Calculated properties

TiCoNiSi6 in I4mm, (100) face, 5.4 Å film | LDA | work function: 4.83 eV